{"compound": "HgAl2O4", "space_group": "Fd-3m", "method": "NEVPT2", "E(⁴T_1(F)) of Co²⁺ [eV]": 0.89, "Co²⁺ ⁴A_2 → ⁴T_1(P) transition energy [eV]": 2.49}
{"compound": "Zn2PCl", "space_group": "I-42d", "method": "NEVPT2", "E(⁴T_1(F)) of Co²⁺ [eV]": 0.7, "Co²⁺ ⁴A_2 → ⁴T_1(P) transition energy [eV]": 2.27}
{"compound": "CaCd2P2", "space_group": "P-3m1", "method": "NEVPT2", "E(⁴T_1(F)) of Co²⁺ [eV]": 0.71, "Co²⁺ ⁴A_2 → ⁴T_1(P) transition energy [eV]": 2.23}
{"compound": "2H-zinc(II) sulfide", "system": "ion: Co2+, site: Zn", "method": "NEVPT2", "E(⁴T_1(F)) of Co²⁺ [eV]": 0.84, "Co²⁺ ⁴A_2 → ⁴T_1(P) transition energy [eV]": 2.36}
{"compound": "aktashite (Cu6Hg3As4S12)", "method": "NEVPT2", "E(⁴T_1(F)) of Co²⁺ [eV]": 0.8}